Computed values

(100) Zn4Te3S surface (P-43m) by r2SCAN meta-GGA → specific surface energy 0.45 J m-2
SnIn10S14 (Pm) by HSE06 hybrid DFT → calculated bandgap energy 1.67 eV
V4Mn3Cs3O16 (P-1), temperature: 300 by Boltzmann equation in the hybrid HSE06 (remark: without scattering by spins) → HSE06-BTE ⟨κ_l⟩ at 300 K 0.85 W m⁻¹ K⁻¹, LTC in the most thermally resistive direction at 300 K from the phonon Boltzmann equation at the HSE06 level 0.41 W m⁻¹ K⁻¹, ratio of largest to smallest principal lattice thermal conductivity at 300 K from the phonon Boltzmann equation at the HSE06 level 3.00
CsCl-type cesium auride (Pm-3m) by r2SCAN meta-GGA → net magnetization 0.00 μB per atom
BeHgS2 (I-42d) by strained cells' levels (r²SCAN, without spin-orbit coupling) → DP constant for holes 1.2 eV
Co2TmGe2 (I4/mmm) by r2SCAN meta-GGA → theoretical density 9.38 g/cm³, energy relative to the most stable decomposition products -55 meV atom⁻¹, total density of states (TDOS) at E_F 0.34 per eV per atom
SrNb2O6 (Pnma), (101) surface by r2SCAN meta-GGA → specific surface energy 0.95 J m-2
orthorhombic indium monosulfide by r²SCAN+rVV10 → shear modulus μ 22 GPa, Young's modulus E 54 GPa
Cd3Se2S (Cc) by HSE06 hybrid DFT → calculated smallest direct band-gap energy E_g,dir 1.65 eV, calculated band gap in the presence of spin-orbit coupling 1.55 eV
MoGdO4Cl (C2/m) by HSE06 hybrid DFT (remark: without scattering by spins) → 300 K lattice thermal conductivity (LTC) along a from the Peierls–Boltzmann equation using HSE06 1.87 W m⁻¹ K⁻¹, bb component of the lattice thermal conductivity tensor at 300 K (BTE with HSE06 force constants) 1.74 W m⁻¹ K⁻¹, lattice part of the thermal conductivity parallel to c at 300 K (Boltzmann transport theory, HSE06 hybrid DFT) 1.98 W m⁻¹ K⁻¹, κ_L,avg (300 K, isotopically pure, BTE, HSE06) 1.91 W m⁻¹ K⁻¹, largest eigenvalue of the κ_l tensor at 300 K (HSE06 + BTE) 2.20 W m⁻¹ K⁻¹
NiEr2S (R-3m), spin-orbit: if heavy by isotropic Eliashberg theory in r²SCAN → T_c (iso. Eliashberg, r2SCAN, incl. any SOC correction) 2.4 K
iron oxyfluoride (FeOF) (P42/m) by r²SCAN+U → maximum local magnetic moment 3.88 μ_B, magnetic polarization J 0.00 T, energy of the lowest non-ferromagnetic order relative to the ferromagnetic state -213 meV per magnetic atom [observed: FeOF (P42/mnm): ordered moment 4.8 μB (for Fe, 4.2 K)]
Bi2O5B (Cmc21) by r2SCAN meta-GGA → avg. imaginary dielectric constant from band-to-band transitions (800–2500 nm) 4.9, ⟨σ_abs⟩/V over the 700–1350 nm band for a small sphere in H₂O 13.6 μm² per μm³, ⟨σ_abs⟩/V over the 400–700 nm band for a small sphere in H₂O 9.2 μm² per μm³
wurtsalt ZrZnN2 by r2SCAN meta-GGA → heat of formation -1.12 eV per atom
(211) Zn3CdO4 surface (P-43m) by r²SCAN+rVV10 → specific surface energy 1.41 J m-2
RhMg3La (P21/m) by r2SCAN meta-GGA → heat of formation -0.37 eV per atom